First-principles data

1. WMoS4 (space group C2/m), nanosheet, number of layers: 3: DFT-PBE E_vac − E_CBM 4.21 eV
2. In2SeS (space group Cm), nanosheet, 1 monolayer: vdW-DF-cx E_vac − E_CBM 4.31 eV
3. chalcopyrite CuGaSe2 (space group I-42d), (110) surface, 3.9 Å film: DFT-PBEsol E_vac − E_CBM 3.73 eV [measured: CuGaSe2 (I-42d): electron affinity 4 eV]
4. NbS2Br2 (space group P-1), nanosheet, number of layers: 2: DFT (LDA) E_vac − E_CBM 4.21 eV
5. In2SSe2 (space group Cm), sheet, 1 layer: PBE+D3(BJ) (remark: doubtful) E_vac − E_CBM 5.23 eV
6. BiSbTe3 (space group R3m), nanosheet, 1 monolayer: r²SCAN+D3(BJ) (remark: doubtful) E_vac − E_CBM 4.14 eV
7. 1T-PtSSe, nanosheet, number of layers: 3: vdW-DF-C09 (remark: doubtful) E_vac − E_CBM 4.46 eV
8. InScSe3 (space group P63/mmc), (11-20) surface, 8.6 Å film: DFT-PBEsol E_vac − E_CBM 4.19 eV
9. In3PAs2(11-20) (space group P3m1), slab thickness = 6.5 Å: DFT-PBE E_vac − E_CBM 4.40 eV
10. BiSb3Se2Te4, nanosheet: HSEsol E_vac − E_CBM 4.34 eV
11. YNbO4(001) (space group P2/c), slab thickness = 5.3 Å: DFT (r2SCAN) E_vac − E_CBM 2.97 eV
12. LiGaS2(11-20) (space group P3m1), slab thickness = 7.6 Å: DFT-PBEsol E_vac − E_CBM 4.07 eV
13. Sc2AlIn3N6(010) (space group C2/m), slab thickness = 9.5 Å: DFT-PBE E_vac − E_CBM 3.09 eV
14. 2H-WTe2, nanosheet, number of layers: 4: DFT (r2SCAN) E_vac − E_CBM 3.72 eV
15. As2Se3, nanosheet: vdW-DF2 E_vac − E_CBM 4.53 eV
16. FeB-type TiSi (space group Pnma), (100) surface, 6.5 Å film: DFT (r2SCAN) E_vac − E_CBM 2.91 eV
17. wurtzite SiC(11-20), 4.6-Å-thick slab passivated with hydrogen: HSE06@PBE E_vac − E_CBM 1.47 eV
18. molybdite (MoO3), nanosheet, number of layers: 2: DFT-PBE E_vac − E_CBM 6.51 eV [measured: MoO3 (Pnma): electron affinity 6.4 eV]
19. M'-YTaO4(010), slab thickness = 16.3 Å: DFT (LDA) E_vac − E_CBM 3.83 eV
20. Zr3HfSe8 (space group Pmm2), nanosheet, 1 monolayer: HSE06@PBE (remark: doubtful) E_vac − E_CBM 4.47 eV
21. SnPb3S2Se2, sheet: DFT (LDA) (remark: doubtful) E_vac − E_CBM 3.57 eV
22. BN(110) (space group F-43m), slab thickness = 3.8 Å: DFT-PBEsol E_vac − E_CBM 5.88 eV [measured: BN (cubic, F-43m): electron affinity -0.3 eV]
23. SiO2(110) (space group C2221), slab thickness = 13.0 Å: DFT-PBEsol E_vac − E_CBM 4.77 eV [measured: SiO2 (phase not stated): electron affinity 0.9 eV]
24. CrSiTe3 (space group R-3), nanosheet, 1 monolayer: DFT-PBE E_vac − E_CBM 4.45 eV
25. Ga3AsSb2(100) (space group I-4m2), slab thickness = 8.4 Å: PBE+D3(BJ) E_vac − E_CBM 4.04 eV
26. rock-salt ZnO(001) (space group Fm-3m), slab thickness = 6.4 Å: DFT-PBEsol E_vac − E_CBM 4.38 eV [measured: ZnO (P63mc): electron affinity 4.35 eV (approximate)]
27. MgZnTe2(11-20) (space group R3m), slab thickness = 4.4 Å: DFT-PBEsol E_vac − E_CBM 3.06 eV
28. CuPt-ordered In2PAs (space group R3m), (11-20) surface, 6.3 Å film: PBE0@PBE E_vac − E_CBM 4.06 eV
29. vacancy-ordered double perovskite Rb2TiCl6 (space group Fm-3m), (111) surface, 5.9 Å film: DFT-PBE E_vac − E_CBM 4.47 eV
30. PbBrI (space group R3m), nanosheet, 1 monolayer: vdW-DF-cx (remark: doubtful) E_vac − E_CBM 3.89 eV
31. GaNbO4(110) (space group C2/m), slab thickness = 7.2 Å: DFT-PBEsol E_vac − E_CBM 3.81 eV
32. Ga2AlP2As (space group Imm2), (010) surface, 7.8 Å film: DFT-PBE E_vac − E_CBM 4.25 eV